r2SCAN gives a (001) slab of MnCrV$_{3}$ (Cmcm, No. 63) (8.1 Å thick film) a workfunction of 4.8 eV.

BEEF-vdW gives Ni substituting for Ag (site 2 of 3) in Ag2Cu (P-3m1) (1 in 24) (remark: doubtful: it includes the strain energy of another functional's geometry) a substitution energy of 0.6 eV.

PBEsol predicts that a nickel atom occupying a tin lattice site (NiSn) in SnIr (P$\bar{3}$m1, No. 164) (1 of 18 replaced) (remark: doubtful) has a substitution energy of 2.7 eV.

r2SCAN predicts that Pd$_{3}$Co$_{3}$Fe (Imm2, No. 44) (remark: doubtful: it relaxed to a cell whose proportions differ from the given one's by over 8%) has a total magnetic moment per atom of 1.4 μ_B/atom.

mBEEF predicts that a (10$\bar{1}$0) slab of PtPdGe (P6$_{3}$mc, No. 186) (14.2 Å thick film) (remark: doubtful: it includes the strain energy of another functional's geometry) has a surface energy of 1.7 J/m².

PBEsol gives a (001) slab of Ag$_{2}$Ca$_{4}$Sr (P2$_{1}$/m, No. 11) (8.2 Å thick film) a workfunction of 2.6 eV.

HSE06 gives a two-dimensional (2D) nanosheet of LaHI$_{2}$ an EA of 2.8 eV.

HSE06 predicts that the (11-20) surface of CaYSeS (R3m) (7.9 Å film) has a DOS within ~0.2 eV of E$_{F}$ of 0.462 states/eV per atom.